r²SCAN gives lanarkite-type Pb2MoO5 a D_calc of 7.01 g/cm³, an energy relative to competing phases of -4 meV atom⁻¹ and an atomisation energy per atom of 4.98 eV atom⁻¹. Experimentally, it has a density of 7.1 g/cm³ (single crystal).
HSE06 gives cubic Ca6ZrSe8 in Fm-3m, cubic a computed lowest direct bandgap of 2.54 eV and a computed band gap with SOC of 2.38 eV.
the Bethe-Salpeter equation (on r2SCAN's bands) predicts that IrSbS in Pca21 has an Eb^BSE (lowest singlet exciton) of 0.071 eV, an exciton singlet–triplet splitting of 10.1 meV and a splitting between the lowest singlet and the first non-dark singlet of 0.000 meV.
r²SCAN gives monoclinic Hf3SnO8 in P2, monoclinic an ion-clamped dielectric constant (r²SCAN) of 4.32.
Boltzmann equation in the hybrid HSE06 predicts that monoclinic MgBe2Se3 in Cc, monoclinic has a coherence fraction κC/κL at room temperature (HSE06, BTE) of 1.00 %, a ratio of largest to smallest principal lattice thermal conductivity at room temperature from the phonon Boltzmann equation at the HSE06 level of 1.05, a lattice thermal conductivity along the least conductive direction at room temperature (BTE, HSE06) of 19.39 W/m-K, a mean relative phonon linewidth at room temperature (BTE, HSE06) of 0.50 % and an average lattice thermal conductivity at room temperature (HSE06) of 19.7 W/m-K.
r2SCAN+U predicts that monoclinic Zn2V4O9 in C2/m, monoclinic has an atomic volume of 10.3 Å3/atom.
r²SCAN predicts that the (221) surface of Hf8C3N2 in C2/m has a surface energy γ of 1.95 J m⁻².
r2SCAN+rVV10 predicts that the (0001) surface of InGeTe3 in P-31m has an ionization energy of 5.49 eV.
r²SCAN predicts that rhombohedral Er5Zr3N8 in R-3m, rhombohedral has a line resistivity at 8 nm linewidth and 300 K (square cross-section, r2SCAN with any spin-orbit coupling correction) of 33.1 μΩ-cm, a Drude relaxation time at room temperature (r2SCAN, with any spin-orbit correction) of 10.2 fs, a ρph(77 K) from Ziman's resistivity formula of 1.03 μΩ-cm, an unscreened free-carrier plasma energy (r2SCAN meta-GGA, any SOC correction included) of 5.71 eV, a phonon-limited TCR at room temperature (r2SCAN, including any SOC correction) of 0.465 % per K and a r2SCAN electrical resistivity anisotropy ratio (max/min, including any SOC correction) of 1.01.
r²SCAN predicts that triclinic Mn3FeS6 in P1, triclinic has a D_calc of 3.70 g/cm³, an energy relative to competing phases of 176 meV atom⁻¹ and an atomisation energy per atom of 3.88 eV atom⁻¹.
r2SCAN+rVV10 predicts that orthorhombic SrY2Se4 in Pnma, orthorhombic has a G-modulus of 29 GPa and an E-modulus of 74 GPa.
r²SCAN gives K2Ba2O3 in R-3m an ion-clamped dielectric constant (r²SCAN) of 3.48.